Simulation summary

Task: estimate the r2SCAN meta-GGA result for ZrTiO4 in P2/c.
Answer: E_f -3.53 eV/atom
Measurements on ZrTiO4 (Pbcn) find a formation enthalpy of -2024.1 kJ/mol, or -3.4964 eV/atom (298 K).